Computed values

Formula & Symmetry & Functional & Result \\
\hline
Rb2KAgF5 & C2/m, no. 12 & DFT-r2SCAN & me* (DOS) 6.6 m0; Nc at 300 K 4.2e+20 cm^-3; energy separation to the next conduction band of the same spin 4.76 eV; m*_DOS,h 27 m0; effective density of states in the valence band at 300 K 3.5e+21 cm^-3; energy separation to the next valence band of the same spin 0.22 eV \\
C6H4Ag2N8 & Pna2_1, no. 33 & r2SCAN+rVV10 & me* (DOS) 5.3 m0; Nc at 300 K 3.1e+20 cm^-3; energy separation to the next conduction band 0.00 eV; effective hole mass 7.8 m0; m*_DOS,h 10 m0; effective density of states in the valence band at 300 K 8e+20 cm^-3 \\
KAgCeF6 & P-3, no. 147 & DFT-r2SCAN & me* (DOS) 27 m0; Nc at 300 K 3.5e+21 cm^-3; energy separation to the next conduction band 0.00 eV; energy spacing of the two uppermost valence bands 0.00 eV \\
K2H2P2O6·H2O & P21/c & DFT-r2SCAN & me* (DOS) 1.0 m0; Nc at 300 K 2.7e+19 cm^-3; energy separation to the next conduction band 0.48 eV; effective hole mass 8.4 m0; m*_DOS,h 6.9 m0; effective density of states in the valence band at 300 K 4.6e+20 cm^-3 \\
lanthanum trifluoride & Pnma, no. 62 & DFT-r2SCAN & me* (DOS) 42 m0; Nc at 300 K 6.8e+21 cm^-3; energy separation to the next conduction band 0.00 eV; effective hole mass 6.6 m0; m*_DOS,h 7.8 m0; effective density of states in the valence band at 300 K 5.5e+20 cm^-3 \\
Ga2SnO4 & Ama2, no. 40 & DFT-r2SCAN & me* (DOS) 1.3 m0; Nc at 300 K 3.8e+19 cm^-3; energy separation to the next conduction band 0.45 eV; effective hole mass 2.9 m0; m*_DOS,h 8.5 m0; effective density of states in the valence band at 300 K 6.2e+20 cm^-3 \\
ZnC6H2O4N2·2H2O & P-1, no. 2 & r2SCAN+rVV10 & me* (DOS) 2.0 m0; Nc at 300 K 7e+19 cm^-3; energy separation to the next conduction band 1.17 eV; effective hole mass 2.2 m0; m*_DOS,h 3.3 m0; effective density of states in the valence band at 300 K 1.5e+20 cm^-3 \\
Na2USnSe4 & P2/m, no. 10 & r2SCAN+rVV10 & me* (DOS) 7.7 m0; Nc at 300 K 5.3e+20 cm^-3; energy separation to the next conduction band of the same spin 0.13 eV; effective hole mass 1.9 m0; m*_DOS,h 5.0 m0; effective density of states in the valence band at 300 K 2.8e+20 cm^-3 \\